Computed values

Formula; Symmetry; Method; Result
La12Fe6In; Im-3; r2SCAN; "5d-projected electron count per La site in the occupied bands 2.3; occupied La 5d band center relative to the Fermi level -1.39 eV; 4f-projected electron count per La site in the occupied bands 0.1; occupied La 4f band center relative to the Fermi level -1.07 eV; 3d-projected electron count per Fe site in the occupied bands 6.8; occupied Fe 3d band center relative to the Fermi level -2.23 eV"
ScInMo2O8; P-3m1; r2SCAN+U; "3d-projected electron count per Sc site in the occupied bands 1.1; normalized first moment of the occupied Sc 3d projected density of states about the VBM -3.77 eV; 5s-projected electron count per In site in the occupied bands 1.9; normalized first moment of the occupied In 5s projected density of states about the VBM -0.88 eV; 5p-projected electron count per In site in the occupied bands 0.4; normalized first moment of the occupied In 5p projected density of states about the VBM -3.46 eV"
CaMgOS; Pca21; r2SCAN; "2p-projected electron count per O site in the occupied bands 5.5; normalized first moment of the occupied O 2p projected density of states about the VBM -2.16 eV; 3p-projected electron count per S site in the occupied bands 5.4; normalized first moment of the occupied S 3p projected density of states about the VBM -1.21 eV"
CsLu2F7; Cmmm; r2SCAN; "5p-projected electron count per Cs site in the occupied bands 5.9; normalized first moment of the occupied Cs 5p projected density of states about the VBM -4.48 eV; 5d-projected electron count per Lu site in the occupied bands 1.0; normalized first moment of the occupied Lu 5d projected density of states about the VBM -2.76 eV; 4f-projected electron count per Lu site in the occupied bands 14; normalized first moment of the occupied Lu 4f projected density of states about the VBM -0.39 eV"
Mn(SO4)2; R3; r2SCAN+U; "3d-projected electron count per Mn site in the occupied bands 4.8; normalized first moment of the occupied Mn 3d projected density of states about the VBM -4.34 eV; 3p-projected electron count per S site in the occupied bands 1.2; normalized first moment of the occupied S 3p projected density of states about the VBM -6.19 eV; 2p-projected electron count per O site in the occupied bands 4.8; normalized first moment of the occupied O 2p projected density of states about the VBM -3.09 eV"
C28H24Co2N6O12; P-1; r2SCAN+rVV10; "2p-projected electron count per C site in the occupied bands 2.5; normalized first moment of the occupied C 2p projected density of states about the VBM -5.73 eV; 2p-projected electron count per O site in the occupied bands 4.8; normalized first moment of the occupied O 2p projected density of states about the VBM -4.11 eV"
AlTi2O5; Cmcm; r2SCAN+U; "3p-projected electron count per Al site in the occupied bands 0.6; normalized first moment of the occupied Al 3p projected density of states about the VBM -6.97 eV; 3d-projected electron count per Ti site in the occupied bands 2.0; normalized first moment of the occupied Ti 3d projected density of states about the VBM -5.15 eV; 2p-projected electron count per O site in the occupied bands 5.0; normalized first moment of the occupied O 2p projected density of states about the VBM -5.65 eV"
Hf3Rh2Pd; P4/mmm; r2SCAN; "5d-projected electron count per Hf site in the occupied bands 2.9; occupied Hf 5d band center relative to the Fermi level -3.08 eV; 4d-projected electron count per Rh site in the occupied bands 8.3; occupied Rh 4d band center relative to the Fermi level -3.41 eV; 4d-projected electron count per Pd site in the occupied bands 9.2; occupied Pd 4d band center relative to the Fermi level -4.04 eV"
ZnGe13Si17P; P1; r2SCAN; "3p-projected electron count per Si site in the occupied bands 2.8; occupied Si 3p band center relative to the Fermi level -3.60 eV; 3p-projected electron count per P site in the occupied bands 3.7; occupied P 3p band center relative to the Fermi level -3.85 eV"
Ag3Cr2O8; Cmce; r2SCAN; "4d-projected electron count per Ag site in the occupied bands 9.6; occupied Ag 4d band center relative to the Fermi level -2.29 eV; 3d-projected electron count per Cr site in the occupied bands 3.9; occupied Cr 3d band center relative to the Fermi level -4.44 eV; 2p-projected electron count per O site in the occupied bands 4.7; occupied O 2p band center relative to the Fermi level -3.38 eV"
K4RaCl6; Cmcm; r2SCAN+rVV10; "3p-projected electron count per K site in the occupied bands 6.0; normalized first moment of the occupied K 3p projected density of states about the VBM -10.94 eV; 3p-projected electron count per Cl site in the occupied bands 5.8; normalized first moment of the occupied Cl 3p projected density of states about the VBM -0.65 eV"
Ba2LaPaO6; P21/c; r2SCAN; "5p-projected electron count per Ba site in the occupied bands 5.9; normalized first moment of the occupied Ba 5p projected density of states about the VBM -10.86 eV; 5d-projected electron count per La site in the occupied bands 1.3; normalized first moment of the occupied La 5d projected density of states about the VBM -2.09 eV; 4f-projected electron count per La site in the occupied bands 0.3; normalized first moment of the occupied La 4f projected density of states about the VBM -1.13 eV"
Na2LiPbBr5; Cmc21; r2SCAN+rVV10; "6s-projected electron count per Pb site in the occupied bands 2.0; normalized first moment of the occupied Pb 6s projected density of states about the VBM -6.38 eV; 6p-projected electron count per Pb site in the occupied bands 1.4; 4p-projected electron count per Br site in the occupied bands 5.6; normalized first moment of the occupied Br 4p projected density of states about the VBM -1.65 eV"
LaCeGe4; I-4m2; r2SCAN; "4f-projected electron count per Ce site in the occupied bands 1.2; occupied Ce 4f band center relative to the Fermi level -0.62 eV; 4s-projected electron count per Ge site in the occupied bands 1.4; occupied Ge 4s band center relative to the Fermi level -8.70 eV; 4p-projected electron count per Ge site in the occupied bands 2.7; occupied Ge 4p band center relative to the Fermi level -3.41 eV"
Hf2TiRh3; P-3m1; r2SCAN; "5d-projected electron count per Hf site in the occupied bands 2.9; occupied Hf 5d band center relative to the Fermi level -3.41 eV; 3d-projected electron count per Ti site in the occupied bands 2.7; occupied Ti 3d band center relative to the Fermi level -2.48 eV; 4d-projected electron count per Rh site in the occupied bands 8.3; occupied Rh 4d band center relative to the Fermi level -3.48 eV"
NbFeSb half-Heusler; -; r2SCAN; "5p-projected electron count per Sb site in the occupied bands 3.5; normalized first moment of the occupied Sb 5p projected density of states about the VBM -3.79 eV"
HfZr2Ge2; P4/mbm; r2SCAN; "4p-projected electron count per Ge site in the occupied bands 3.0; occupied Ge 4p band center relative to the Fermi level -3.02 eV"
Ba3In2GeSi; Imm2; r2SCAN; "5p-projected electron count per Ba site in the occupied bands 6.0; occupied Ba 5p band center relative to the Fermi level -14.02 eV; 5s-projected electron count per In site in the occupied bands 1.2; occupied In 5s band center relative to the Fermi level -5.76 eV; 5p-projected electron count per In site in the occupied bands 2.5; occupied In 5p band center relative to the Fermi level -2.44 eV"
C32H20Br4N6NiS4; P-1; r2SCAN+rVV10; "1s-projected electron count per H site in the occupied bands 0.6; normalized first moment of the occupied H 1s projected density of states about the VBM -7.61 eV; 3p-projected electron count per S site in the occupied bands 4.2; normalized first moment of the occupied S 3p projected density of states about the VBM -3.53 eV; 4p-projected electron count per Br site in the occupied bands 5.0; normalized first moment of the occupied Br 4p projected density of states about the VBM -3.91 eV"
CsUVO6; P21/c; r2SCAN; "3d-projected electron count per V site in the occupied bands 2.9; normalized first moment of the occupied V 3d projected density of states about the VBM -3.25 eV; 2p-projected electron count per O site in the occupied bands 4.6; normalized first moment of the occupied O 2p projected density of states about the VBM -2.20 eV"
TiMn6Ge6; P6/mmm; r2SCAN; "3d-projected electron count per Ti site in the occupied bands 3.0; occupied Ti 3d band center relative to the Fermi level -1.74 eV; 3d-projected electron count per Mn site in the occupied bands 5.9; occupied Mn 3d band center relative to the Fermi level -2.22 eV; 4s-projected electron count per Ge site in the occupied bands 1.5; occupied Ge 4s band center relative to the Fermi level -9.09 eV"
RbScW2O8; P-3m1; r2SCAN; "2p-projected electron count per O site in the occupied bands 4.8; normalized first moment of the occupied O 2p projected density of states about the VBM -1.79 eV"
Nb5Ru6Ga; C2/m; r2SCAN; "4d-projected electron count per Nb site in the occupied bands 4.0; occupied Nb 4d band center relative to the Fermi level -3.17 eV; 4d-projected electron count per Ru site in the occupied bands 7.3; occupied Ru 4d band center relative to the Fermi level -3.05 eV; 4s-projected electron count per Ga site in the occupied bands 1.1; occupied Ga 4s band center relative to the Fermi level -7.73 eV"
Zr3PoCl7; P1; r2SCAN+rVV10; "4d-projected electron count per Zr site in the occupied bands 2.7; 6p-projected electron count per Po site in the occupied bands 4.2; normalized first moment of the occupied Po 6p projected density of states about the VBM -1.77 eV; 3p-projected electron count per Cl site in the occupied bands 5.4; normalized first moment of the occupied Cl 3p projected density of states about the VBM -4.57 eV"
Ag2GaSbS4; Pmn21; r2SCAN; "4d-projected electron count per Ag site in the occupied bands 9.8; normalized first moment of the occupied Ag 4d projected density of states about the VBM -2.89 eV; 4s-projected electron count per Ga site in the occupied bands 1.0; normalized first moment of the occupied Ga 4s projected density of states about the VBM -8.11 eV; 4p-projected electron count per Ga site in the occupied bands 1.7; 5s-projected electron count per Sb site in the occupied bands 1.8"
LaCe2CuN4; Cmcm; r2SCAN; "4f-projected electron count per Ce site in the occupied bands 1.0; normalized first moment of the occupied Ce 4f projected density of states about the VBM -0.93 eV; 3d-projected electron count per Cu site in the occupied bands 9.5; normalized first moment of the occupied Cu 3d projected density of states about the VBM -2.22 eV; 2p-projected electron count per N site in the occupied bands 3.9; normalized first moment of the occupied N 2p projected density of states about the VBM -1.93 eV"
ScNiRuAl; Pmmm; r2SCAN; "3d-projected electron count per Sc site in the occupied bands 1.9; occupied Sc 3d band center relative to the Fermi level -2.62 eV; 3d-projected electron count per Ni site in the occupied bands 8.9; occupied Ni 3d band center relative to the Fermi level -2.15 eV; 4d-projected electron count per Ru site in the occupied bands 7.6; occupied Ru 4d band center relative to the Fermi level -2.36 eV"
Nd11Ni4In9; Cmmm; r2SCAN; "5d-projected electron count per Nd site in the occupied bands 2.3; occupied Nd 5d band center relative to the Fermi level -1.87 eV; 3d-projected electron count per Ni site in the occupied bands 8.9; occupied Ni 3d band center relative to the Fermi level -1.82 eV; 5s-projected electron count per In site in the occupied bands 1.2; occupied In 5s band center relative to the Fermi level -5.64 eV"
Y4PtIn12; Im-3m; r2SCAN; "5p-projected electron count per In site in the occupied bands 2.0; occupied In 5p band center relative to the Fermi level -3.36 eV"
U2PtSi2; C2/m; r2SCAN; "3p-projected electron count per Si site in the occupied bands 2.6; occupied Si 3p band center relative to the Fermi level -3.30 eV"
BaCuIrO5; C2/c; r2SCAN+U; "2p-projected electron count per O site in the occupied bands 5.0; normalized first moment of the occupied O 2p projected density of states about the VBM -3.39 eV"
Y2NiAuGa4; Amm2; r2SCAN; "4d-projected electron count per Y site in the occupied bands 2.2; occupied Y 4d band center relative to the Fermi level -2.72 eV; 3d-projected electron count per Ni site in the occupied bands 8.8; occupied Ni 3d band center relative to the Fermi level -1.88 eV; 5d-projected electron count per Au site in the occupied bands 9.4; occupied Au 5d band center relative to the Fermi level -5.78 eV"